Calculations on a substitutional vanadium impurity at the As site in alpha-As2Te3 (4i lattice site, nearest-neighbour shell of 6 Te atoms, mean separation 2.87 Å) with HSE06 yield a shortest V–Te separation, defect charge 0 of 2.75 Å, a displacement of V from the lattice site in charge state 0 of 0.13 Å, a shortest V–Te separation, defect charge -1 of 2.78 Å and a displacement of V from the lattice site in charge state -1 of 0.13 Å.